monoclinic HfTeSe₄ (space group P2/m) by r2SCAN+rVV10 -> elastic constant (C44) 41.0 GPa, elastic constant (C55) 11.3 GPa, elastic constant (C66) 9.6 GPa, elastic constant (C15) -0.3 GPa, elastic constant (C25) -4.8 GPa, elastic constant (C35) 3.8 GPa